Task: estimate the PBEsol result for Hf2Ti6CN3 (C2/m) (-4.5% uniaxial strain along [100]).
Answer: volume 12.8 Å³ per atom

Task: estimate the PBEsol result for ThZnSe3 (Cmcm).
Answer: volume 22.9 Å³ per atom

Q: What does PBEsol give for C14 ZrMn2 (P63/mmc) (-0.75% uniaxial strain along [11-20])?
A: The volume is 13.8 Å³ per atom.

Task: estimate the rigid-ion Morse (force field) result for zinc tin trioxide (C2/m) (+3.6% uniaxial strain along [010]).
Answer: volume 12.3 Å³ per atom